Simulation summary

* Ti$_{2}$C(100)/BaZrO$_{3}$(100) interface: r2SCAN+rVV10 shortest distance across 2.05 Å, interface dipole 1.57 eV
* LiF(100)/rhombohedral LaAlO$_{3}$(01-12) interface: r2SCAN+rVV10 shortest distance across 1.83 Å
* Im-3m W(110) on P42/mnm ZnF2(110): r2SCAN+rVV10 shortest distance across 2.29 Å, interface dipole -0.831 eV
* Gd$_{2}$BiO$_{2}$(001)/CaS(100) interface, fit 2: r2SCAN+rVV10 shortest distance across 2.78 Å, interface dipole 0.702 eV
* Ti$_{5}$Al$_{2}$C$_{3}$(0001)/AlGaN$_{2}$(010) [wurtzite (10-10)] interface: r2SCAN+rVV10 shortest distance across 2.04 Å, interface dipole 0.788 eV
* Fm-3m Ag(111) on R-3c Al2O3(01-12): r2SCAN+rVV10 shortest distance across 2.38 Å, interface dipole 0.498 eV
* Fm-3m CoSi2(111) on F-43m BN(110): r2SCAN+rVV10 shortest distance across 1.83 Å, interface dipole 0.287 eV
* I-4 Ni3P(110) on Fm-3m NaBr(100): r2SCAN+rVV10 shortest distance across 2.60 Å, interface dipole 1.13 eV